We ran DFT (LDA) on As substituting for S (site 1 of 2) in 3R-WS2 (R3m) (1 in 24) (remark: doubtful: it includes the strain energy of another functional's geometry) and found that its substitutional energy is 2.39 eV.
We ran DFT (LDA) on Sc$_{\mathrm{Y}}$ in AlB2-type B$_{2}$Y (P6/mmm, #191) (1 out of 8) (remark: doubtful: it includes the strain energy of another functional's geometry) and found that its substitutional energy is -0.51 eV.
When As$_{\mathrm{Ge}}$ (site 1 of 2) in 4H-Ge (1 out of 32) is calculated with DFT-PBE (remark: doubtful), the substitutional energy is 0.22 eV.
When Al substituting for Si (6-fold site) in Ge2SiN4 (R3m) (1 in 4) is calculated with DFT (LDA) (remark: doubtful: it includes the strain energy of another functional's geometry), the substitutional energy is 1.14 eV.
We ran MACE-MPA-0 (machine-learned potential) on Zn$_{\mathrm{Al}}$ in Al$_{2}$Si (I4/mmm, #139) (1 out of 18) and found that its substitutional energy is 0.13 eV.
When Mn$_{\mathrm{Cr}}$ in Z phase (CrNNb) (1 out of 8) is calculated with DFT-PBEsol (remark: doubtful: it includes the strain energy of another functional's geometry), the substitutional energy is 0.17 eV.
When In$_{\mathrm{Al}}$ in AlMoSi (P3$_{2}$12, #153) (1 out of 9) is calculated with PET-OMat-S (machine-learned potential), the substitutional energy is 1.87 eV.
We ran r2SCAN+rVV10 on Fe$_{\mathrm{Ti}}$ in ordered Hf$_{0.5}$Ti$_{0.5}$H$_{2}$ (R-3m, #166) (1 out of 4) (remark: doubtful: it includes the strain energy of another functional's geometry) and found that its substitutional energy is 2.92 eV.